{"formula": "delafossite AgInO₂", "sg": "R3̄m", "case": "Ta_Ag center, 1-in-7 replacement", "xc": "hybrid DFT (HSE06)", "remark": "doubtful: differences from other cells or methods may come from unequal k-meshes, smearings or other settings", "largest local spin magnetic moment μ_spin [μB]": 0.716}
{"formula": "Ba₂Au (100) surface", "sg": "I4/mcm", "case": "thickness t = 3.9 Å", "xc": "r²SCAN+rVV10", "DOS within ~0.2 eV of EF [states/eV per atom]": 0.972}
{"formula": "Zn₂ZrF₈", "sg": "C2/m", "xc": "DFT (PBEsol)", "remark": "doubtful", "hole effective mass (harmonic mean over directions) [m_e]": 2.374}
{"formula": "Cr₃Al₄ (100) surface", "sg": "I4/mmm", "case": "thickness t = 7.5 Å", "xc": "DFT (PBEsol)", "remark": "doubtful", "E_vac − EF [eV]": 4.02}
{"formula": "TlInCdGeSe₄", "sg": "I222", "xc": "DFT (r2SCAN)", "volume per atom [Å3/atom]": 27.6}
{"formula": "RbSb₂Se₄ (110) surface", "sg": "P1̄", "case": "thickness t = 10.6 Å", "xc": "HISS+SOC", "ionisation energy [eV]": 5.28}
{"formula": "Hf₂TiPd₄As₄", "sg": "P1", "case": "Pd_Hf⁰ center (15-fold site), relative to the pure elements, supercell of 33 atoms", "xc": "r²SCAN+SOC", "remark": "doubtful: it includes the strain energy of another functional's geometry", "ΔEf [eV]": 2.45}
{"formula": "Mg₂ZrPt₉", "sg": "P4/mmm", "case": "Mg_Pt⁰ center (site 1 of 4), 24-site supercell", "xc": "hybrid DFT (HSE06)", "DOS within ~0.4 eV of EF [states/eV per atom]": 0.471}
{"formula": "PtPd₃Te₈", "sg": "P3̄m1", "xc": "DFT-LDA", "DOS within ~0.4 eV of EF [states/eV per atom]": 0.460}
{"formula": "InGaTe₃", "sg": "Cmc2₁", "xc": "HSEsol", "remark": "doubtful", "optical extinction coefficient at a wavelength of 193 nm": 2.336}
{"formula": "Ag₃PSe₄ (100) surface", "sg": "Pmn2₁", "case": "thickness t = 7.8 Å", "xc": "HSE12", "CBM depth below vacuum [eV]": 3.53}
{"formula": "Ni₂Mo₃O₈", "sg": "P6₃mc", "case": "Sb_Ni center (6-fold site), 1-in-4 replacement", "xc": "DFT (PBEsol)", "remark": "doubtful: the cells may differ in a second way, such as a distortion that only some of them made, so their differences needn't come from the stated change", "length of lattice vector a [Å]": 5.727, "unit-cell parameter c [Å]": 10.65, "average nearest-neighbor distance at the 6-coordinate dopant site [Å]": 2.324, "per-atom volume change ΔV/V0 [%]": 9.535}
{"formula": "Ti₄Mo (101) surface", "sg": "I4/m", "case": "thickness t = 8.7 Å", "xc": "PET-OMat-S (machine-learned potential)", "γ_surf [J/m²]": 2.04}
{"formula": "Ga₄Al₃As₇", "sg": "Imm2", "case": "Alᵢ⁰ center, 28-site supercell", "xc": "DFT (r2SCAN)", "remark": "doubtful", "total magnetization of the cell [μB]": 0.392, "largest local spin magnetic moment μ_spin [μB]": 0.054}
{"formula": "La₈Bi₂SbAs₃Te₂", "sg": "P1̄", "xc": "PET-OMat-S (machine-learned potential)", "Hill-averaged shear modulus GH [GPa]": 29.32, "Hill Young's modulus EH [GPa]": 74.84, "maximum phonon frequency at Γ (simulation cell) [cm⁻¹]": 151.7, "formation energy referenced to the P1̄ phases of La₄BiAs₂Te and La₄BiSb₂Te [meV per atom]": 16.01, "Poisson's ratio (Voigt–Reuss–Hill average)": 0.276, "polycrystalline P-wave velocity [km/s]": 3.776}
{"formula": "stannite Ag₂CdSnSe₄", "case": "Cl_Se center, 1-in-20 replacement", "xc": "DFT (r2SCAN)", "remark": "doubtful", "energy of substitution [eV]": -0.12}
{"formula": "Bi3SbSe3Te3", "sg": "Cm", "case": "Pb substituting for Bi (site 2 of 3), 1 in 9", "xc": "HSE06+D3(BJ)", "remark": "doubtful", "total magnetization of the cell [μB]": 0.500, "largest local spin magnetic moment μ_spin [μB]": 0.091}
{"formula": "BeCdSe2", "sg": "Pmn21", "case": "(100) surface, 7.8 Å film", "xc": "HISS", "calculated Eg (direct) [eV]": 3.527}
{"formula": "LaTa₄O₁₂", "sg": "Im3̄m", "case": "Sb_Ta center, 1-in-8 replacement", "xc": "MS-B86bl", "DOS within ~0.4 eV of EF [states/eV per atom]": 0.377}
{"formula": "BaPtAuBiSb", "sg": "P21/m", "xc": "DFT-LDA", "DOS within ~0.2 eV of EF [states/eV per atom]": 0.355}
{"formula": "Ca₄CuNi", "sg": "Pmn2₁", "xc": "PET-OMat-S (machine-learned potential)", "transverse elastic wave velocity in the polycrystal [km/s]": 2.187, "θD from the mean sound velocity [K]": 235.5}
{"formula": "Mg₂GeO₄", "sg": "R3̄", "measured": "Mg2GeO4 (spinel, Fd-3m): optical gap 5.1 eV (film, spectroscopic ellipsometry)", "xc": "BEEF-vdW", "calculated largest energy gap near the Fermi level [eV]": 3.664, "calculated E_LUMO − E_HOMO [eV]": 3.664}
{"formula": "VSiSb", "sg": "P4/nmm", "case": "(100) surface, 8.8 Å film", "xc": "DFT (PBEsol)", "γ_surf [J/m²]": 1.79}
{"formula": "Hf2Zr6ON", "sg": "Fm-3m", "xc": "hybrid DFT (HSE06)", "volume per atom [Å3/atom]": 18.6}
{"formula": "Li₂AlBS₄", "sg": "I4̄", "case": "Ge_B center, 1-in-8 replacement", "xc": "SCAN+rVV10", "remark": "doubtful: it includes the strain energy of another functional's geometry", "energy of substitution [eV]": 1.62}
{"formula": "SrCaSiO₄", "sg": "P2₁/m", "case": "Liᵢ⁰ center, relative to the pure elements, supercell of 28 atoms", "xc": "MACE-MPA-0+D3(BJ) (machine-learned potential)", "ΔEf [eV]": -1.16}
{"formula": "Zr₄C₂SbS (112̄0) surface", "sg": "P6̄m2", "case": "thickness t = 6.8 Å", "xc": "DFT (r2SCAN)", "E_vac − EF [eV]": 3.58}
{"formula": "KAgRuCl₆", "sg": "P312", "xc": "DFT (r2SCAN)", "largest local spin magnetic moment μ_spin [μB]": 1.290}
{"formula": "Cd₄HgS₂Se₃", "sg": "Cm", "xc": "DFT (PBEsol)", "remark": "doubtful: the gap is so narrow that the bands may be crossed or inverted", "calculated band gap [eV]": 0.03}
{"formula": "YLuCl₆", "sg": "Fm3̄m", "xc": "DFT (PBEsol)", "remark": "doubtful", "hole effective mass (harmonic mean over directions) [m_e]": 1.786}
{"formula": "CoPt3", "sg": "Pm-3m", "case": "Pd substituting for Co, 1 in 8", "xc": "PBEsol+DMFT", "maximum PM-phase persistent d-shell moment [μB]": 1.814, "highest instantaneous on-site magnetic moment of the d electrons [μB]": 1.985}
{"formula": "ilmenite NiTiO3", "sg": "R-3", "measured": "ordered moment 2.3 μB (for Ni, neutron diffraction)", "xc": "LDA+U", "remark": "not the ground state", "largest local spin magnetic moment μ_spin [μB]": 1.702}